DFT results

Q: What does r2SCAN on HSE06 geometries give for the vacancy-Zn pair (V_Si–Zn_Si) in diamond cubic silicon (Fd-3m) (charge state -2, S = 1, approximately C_3v symmetry)?
A: The net spin on all the Si atoms is 1.99 electrons and the net spin on all the Zn atoms is 0.01 electrons.